| formula | space group | case | functional | result |
|---|---|---|---|---|
| Ra2SO | Imm2 | - | DFT-r2SCAN | density 6.902 g/cm³; mean distance to the nearest neighbour 2.884 Å; lattice constant a 4.121 Å; lattice constant b 15.48 Å; lattice constant c 7.542 Å; mean distance from O to its 6 nearest neighbours 2.898 Å |
| B2GaP3 | P3m1, #156 | ε_biax = +0.8% in the (0001) plane | DFT-r2SCAN | energy relative to the unstrained cell 1.647 meV/atom; mean in-plane stress, positive in tension 2.365 GPa |